Calculated properties

SnSSe [Pbcm] / DFT (LDA) / energy difference ΔE with respect to the Ima2 arrangement having 71% dissimilar-atom pairs -4.227 meV/atom